Computed values

- niobium tin selenide NbSn3Se8 in P-6m2, -2.4% [11-20] uniaxial strain: rev-vdW-DF2 theoretical band-gap energy 0.0 eV
- strontium selenide (SrSe) in Fm-3m, shear strain of +2.4% between the [001] and [110] directions: HSE06@PBE theoretical band-gap energy 3.0 eV [experimental value: unstrained SrSe (NaCl type, Fm-3m): optical gap 3.73 eV (300 K, absorption edge)]
- yttrium scandium niobium oxide Y2ScNbO7 in Cm, (010) plane strained biaxially by +2.4%: DFT-HSE06 theoretical band-gap energy 5.7 eV
- orthorhombic nickel monosilicide in Pnma, (001) plane strained biaxially by +1.6%: MS2 theoretical band-gap energy 0.0 eV [experimental value: unstrained NiSi (Pnma): band gap 0 eV (metallic, no gap)]
- BrCa2ClH2 in P4mm, (001) plane strained biaxially by -2%: DFT-HSE06 theoretical band-gap energy 5.1 eV
- In2GaAl2P5 in Cm, -2% biaxial strain in the (010) plane: HSE06@PBE theoretical band-gap energy 2.2 eV
- B2 nickel monoaluminide, -3% biaxial strain parallel to (110), zero out-of-plane strain: DFT-PBE theoretical band-gap energy 0.0 eV [experimental value: unstrained NiAl (CsCl structure, Pm-3m): band gap 0 eV (metallic, no gap)]
- ordered W0.25Mo0.75Se0.5Te1.5 in Pm, (001) plane strained biaxially by +1%: HSE06@PBE theoretical band-gap energy 1.1 eV
- niobium tungsten hafnium oxide Nb2WHfO8 in C2/m, same cell size and shape as Nb2WVO8: PBE+U theoretical band-gap energy 0.0 eV
- ordered ZnSe0.75Te0.25 in P3m1: HSE06@PBE theoretical band-gap energy 1.4 eV
- GeO8Ti2Zr in Imm2: DFT-PBEsol theoretical band-gap energy 1.4 eV
- Br2Cu3I in I4/mmm: GFN1-xTB (tight binding) theoretical band-gap energy 1.3 eV
- aluminum phosphate (AlPO4) in P2_1: PBE0@PBE theoretical band-gap energy 8.1 eV [experimental value: AlPO4 (phase not stated): optical gap 8.1 eV]
- gallium indium arsenide Ga5InAs6 in P3m1: r2SCAN0 theoretical band-gap energy 1.8 eV
- intermetallic CoNi2Al2 in Imm2: DFT-r2SCAN theoretical band-gap energy 0.0 eV
- cubic lead zirconate, Pmmm initial structure: HSE06@PBE theoretical band-gap energy 3.5 eV
- O8Si3Ti in P-4: PBE0 theoretical band-gap energy 6.9 eV
- cubic perovskite rubidium manganese fluoride: DFT-r2SCAN theoretical band-gap energy 3.7 eV
- NiAs-type chromium monotelluride in P6_3/mmc, +2% biaxial strain parallel to (0001), zero out-of-plane strain: DFT-PBEsol (remark: not the ground state) theoretical band-gap energy 0.0 eV [experimental value: unstrained CrTe (B8_1 (NiAs type), P63/mmc): band gap 0 eV (metallic, no gap)]
- Al2BiP in R3m, same cell size and shape as Al2PSb: RPBE theoretical band-gap energy 0.0 eV
- indium monosulfide (InS) in P-6m2: PBE+D3(BJ) theoretical band-gap energy 0.7 eV [experimental value: InS (orthorhombic, Pnnm): band gap 2.07 eV (4.2 K)]
- NiTe, sheet, +2.4% biaxial strain in its plane: PW91+SOC theoretical band-gap energy 0.0 eV
- AlB2-type TiB2 in P6/mmm, at 12 GPa: DFT-PBE theoretical band-gap energy 0.0 eV [experimental value: TiB2 (P6/mmm) at ambient pressure: band gap 0 eV (a metal, no gap)]
- zinc-blende BP in F-43m: GW (G0W0@LDA) theoretical band-gap energy 2.1 eV [experimental value: band gap 2.0 eV (zinc blende)]
- cadmium mercury zinc telluride CdHgZnTe3 in Cm: HSE06@PBE theoretical band-gap energy 1.0 eV
- AlB5N6 in P3m1: GFN1-xTB (tight binding) theoretical band-gap energy 0.8 eV
- intermetallic RuNi in R-3m, (0001) plane strained biaxially by +0.8%: DFT (LDA) theoretical band-gap energy 0.0 eV
- AgCuPdAl in F-43m: LAK theoretical band-gap energy 0.0 eV
- CdZnF4 in Cmmm, at 3 GPa: HSE06@PBE theoretical band-gap energy 5.3 eV
- germanium-IV, -3% biaxial strain parallel to (111), zero out-of-plane strain: rev-vdW-DF2 theoretical band-gap energy 0.0 eV
- FeCoNi in P3m1, +0.5% biaxial strain in the (0001) plane: DFT-PBE theoretical band-gap energy 0.0 eV
- hafnium niobium vanadium oxide HfNbV2O8 in C2/m, same cell size and shape as HfNbIr2O8: DFT-PBE theoretical band-gap energy 0.0 eV